Simulation summary

HSE06 hybrid DFT predicts that an O vacancy near the interface of SiO2 on 4H-SiC(1-100) (4.6 Å into the amorphous SiO2 from interface 2, at a site bonded to 2 Si, Fermi level at the VBM of 4H-SiC, against O2 molecules) (remark: one site in one model; not converged with the cell's size; not checked against measurements) has a ΔEf, charge state +2 of 2.78 eV.
harmonic transition-state theory on r2SCAN+rVV10//rev-vdW-DF2 predicts that the reaction Ru(chd)(CO)3* → Ru(CO)3* + chd* on Ru(0001) precovered with 7.5 H per nm² (1.59 nm² cell, chd: 1,3-cyclohexadiene) (remark: the same calculation in rev-vdW-DF2 missed its lab check on clean surfaces' barriers; DFT didn't follow the whole path; may be too fast, as any rise to the separated fragments isn't counted) has a log10 kf(200 °C) in s⁻¹ of -4.1, a log10 kf(300 °C) in s⁻¹ of -0.7, a log10 kf(400 °C) in s⁻¹ of 1.7 and a log10 of the reactive uptake coefficient at 300 °C, excluding site blocking by the layer of 0.0.
ωB97M-V/SMD//B3LYP-D4 with no outer waters predicts that the aqueous conversion of [Ta(H2PO2)(OH)4(H2O)] (octahedral, singlet, ligand bound by 1 O) to [TaO(H2PO2)(OH)2(H2O)] (square pyramidal, singlet, ligand bound by 1 O) (balanced by liquid water; ligand, in any protonation state: hypophosphite) (remark: not checked against measurements) has a change in standard Gibbs free energy at 25 °C of 26.8 kJ mol⁻¹.
r2SCAN meta-GGA predicts that the oxygen–zirconium complex (O_i–Zr_Si) in alpha-quartz SiO2 (P3221, no. 154) (charge -2, C1 symmetry, atom: the defect's O, with 1 Si and 1 Zr as neighbours) (remark: further local modes may be missing) has a Si–O–Zr bond angle of 163 deg.
optB88-vdW//rev-vdW-DF2 gives the reaction Mo(PhEt)2* → Mo(cyclo[C(CHCH3)CHCHCHCHCH])(PhEt)* + H* on Mo(110) precovered with 4.6 O per nm² (1.75 nm² cell, PhEt: ethylbenzene) (remark: the same calculation in rev-vdW-DF2 missed its lab check on clean surfaces' barriers) an activation energy from the adsorbed reactant of 0.33 eV and a ΔEa,app (covered − clean), with gas-phase reference states of 0.16 eV.
RPBE//rev-vdW-DF2 gives dissociation of adsorbed SiBrCl3 into SiBrCl2* and Cl* on Si-terminated t-WSi2(112) (tetragonal) (remark: not checked against measurements) a reaction energy E_rxn, non-interacting separate adsorbates of -1.46 eV.
r2SCAN meta-GGA gives a Ga atom (neighbours O at 1.85, 1.93, 1.93, 1.96 and 2.09 Å; nearest metal Zn at 3.04 Å; 2.68 Å from the defect) at interstitial H (charge +1; as a hydroxyl; nearest metals In at 2.5 Å, Ga at 2.6 Å, Ga at 2.7 Å, Zn at 2.7 Å and In at 3.0 Å) in am-InGaZnO4 (remark: not checked against measurements; a learned potential made the glass; without the cell's charged background, about 0.2 eV higher per unit of positive charge; with the core hole its sign may differ) an initial-state ΔBE(Ga 1s) vs. the Ga mean in the defect-free film of -0.09 eV and an initial-state chemical shift of the Ga 1s XPS binding energy from the same atom's defect-free value of 0.59 eV.
optB88-vdW//rev-vdW-DF2 gives CH3CHC* → CH2CHC* + H* on the Ni/Si-terminated NiSi(010) surface (lattice parameters b < a < c) (remark: the same calculation in rev-vdW-DF2 missed its lab check) an activation energy from the adsorbed reactant of 0.96 eV.